We ran PBEsol on Na-site Ba (Ba_Na) (14-fold site) in NaLiC2 (No. 5) (1 out of 6) and found that its net spin magnetic moment per cell is 0.972 μ_B and its maximum atom-resolved spin moment is 0.132 μ_B. When Sn-site In (In_Sn) in gamma-stannous fluoride (No. 92) (x_In = 25%) is calculated with PBE, the net spin magnetic moment per cell is 1 μ_B and the maximum atom-resolved spin moment is 0.837 μ_B. We ran PBE on Mg-site Li (Li_Mg) in MgZnO2 (No. 160) (biaxially strained by +0.8% in the (0001) plane ({111} in cubic notation), 14.3% replaced by lithium) (remark: doubtful: the moment doesn't fit the electron count, so bands are partly filled on this k-mesh) and found that its net spin magnetic moment per cell is 0.553 μ_B and its maximum atom-resolved spin moment is 0.070 μ_B. We ran PBE+D3(BJ) on a neutral In antisite on the Te site (In_Te) in In2Ga2Se3Te (No. 156) (32-atom host supercell) (remark: doubtful) and found that its net spin magnetic moment per cell is 1 μ_B. We ran r²SCAN on a neutral missing Mg atom (v_Mg) in MgGa2GeN4 (No. 82) (32-atom host supercell) and found that its net spin magnetic moment per cell is 2 μ_B and its maximum atom-resolved spin moment is 0.378 μ_B. We ran HSE03 on the neutral H interstitial (H_i) in Mg3CdF8 (No. 47) (36-atom host supercell) (remark: doubtful) and found that its net spin magnetic moment per cell is 0.500 μ_B and its maximum atom-resolved spin moment is 0.121 μ_B. When a neutral missing As atom (v_As) (next to 4 Ga) in Ga2AlAs3 (No. 156) (24-atom host supercell) is calculated with PBE0 (remark: doubtful), the net spin magnetic moment per cell is 0.500 μ_B and the maximum atom-resolved spin moment is 0.054 μ_B. We ran PBEsol on Si-site Ga (Ga_Si) in hafnium silicate (HfSiO4) (No. 216) (1 out of 4) and found that its net spin magnetic moment per cell is 0.998 μ_B and its maximum atom-resolved spin moment is 0.072 μ_B. We ran HSE06 on S-site P (P_S) in rock-salt magnesium sulfide (No. 225) (1 out of 27) and found that its net spin magnetic moment per cell is 1 μ_B and its maximum atom-resolved spin moment is 0.286 μ_B. We ran HSE06@PBE on a neutral native C interstitial (C_i) in SnSi5C6 (No. 156) (36-atom host supercell) and found that its net spin magnetic moment per cell is 2 μ_B and its maximum atom-resolved spin moment is 0.243 μ_B. We ran LDA on a neutral In vacancy (site 1 of 4) in In4Al3GaSe12 (R3) (40-atom cell) (remark: doubtful: the moment doesn't fit the electron count, so bands are partly filled on this k-mesh) and found that its net spin magnetic moment per cell is 1.283 μ_B and its maximum atom-resolved spin moment is 0.200 μ_B. We ran LDA on a neutral missing Ga atom (v_Ga) (site 4 of 4) in InGa4AlN6 (No. 8) (36-atom host supercell) (remark: doubtful: the moment doesn't fit the electron count, so bands are partly filled on this k-mesh) and found that its net spin magnetic moment per cell is 1.222 μ_B and its maximum atom-resolved spin moment is 0.372 μ_B.